DFT results

r2SCAN run on Ca3SnH2 (space group Cmcm) finished: theoretical minimum direct energy gap = 0.40 eV
r2SCAN+rVV10 run on radium barium gold arsenide Ra4Ba2Au3As3 (space group No. 139) finished: volume = 32.6 Å³ per atom
PBE run on rubidium tin oxide Rb2Sn2O3 (space group No. 166) finished: D_calc = 4.40 g/cm^3, E_hull (compound itself excluded from the hull) = -64 meV/atom, cohesive energy (E_coh) = 3.88 eV/atom
r2SCAN+rVV10 run on beryllium aluminum boride Be2AlB6 (space group No. 71) finished: net magnetization = 0.00 μB/atom
r2SCAN+rVV10 run on ZnSi(OH)6 (space group No. 1) finished: volume = 6.8 Å³ per atom
r2SCAN run on CaMgSn (space group F-43m) finished: D_calc = 3.35 g/cm^3, cohesive energy (E_coh) = 2.91 eV/atom
r2SCAN run on sodium scandium indium fluoride NaScIn2F6 (space group No. 225) finished: ΔHf = -3.00 eV/atom
r2SCAN run on ZrNi2Ge2 (space group I4/mmm) finished: ΔHf = -0.58 eV/atom
r2SCAN run on manganese cobalt nickel germanide Mn3Co5NiGe3 (space group No. 44) finished: ΔHf = -0.29 eV/atom
a learned potential, on a structure that the potential relaxed and DFT didn't run on VCo5Pt2 (space group I4/mmm) finished: mean atomic volume of the structure optimised with a machine-learned potential and not with DFT = 12.18 Å³ per atom, E_f (MLIP energy and geometry, not DFT-relaxed) = -0.178 eV/atom, MLIP energy above competing phases (MLIP-relaxed structure, no DFT relaxation) = 47 meV/atom
r2SCAN run on m-zirconium oxide finished: rigidity modulus = 92 GPa, E-modulus = 237 GPa; vs experiment: shear modulus = 96 GPa (monoclinic, polycrystal, 298 K), Young's modulus = 241 GPa (monoclinic)
r2SCAN, of the electrons alone, at long wavelengths run on Pb(OH)2 (space group Fdd2) finished: RI = 1.940, birefringence = 0.168; vs experiment: Pb(OH)2 (orthorhombic, Pca21): refractive index = 2.229 (at 589 nm)